Simulation summary

- monoclinic HfO₂ [P2₁/c, no. 14], Fe_{Hf} defect, total magnetic moment 4 μB for q = 0 and 5 μB for q = -1: DD-r2SCAN (remark: the spin is unsure) generalized coordinate change ΔQ, charge states 0/-1 2.52 amu^½ Å, maximum ionic displacement between the 0 and -1 charge states 0.18 Å